compound, system, method, net number of unpaired spins (1.5 Å apart), net number of unpaired spins (1.6 Å apart), net number of unpaired spins (1.8 Å apart), net number of unpaired spins (2 Å apart), net number of unpaired spins (2.2 Å apart), net number of unpaired spins (2.4 Å apart)
xenon–thallium neutral-atom pair in isolation, "spin-polarized (unrestricted), lowest state found", scalar-relativistic r²SCAN, 1, 1, 1, 1, 1, 1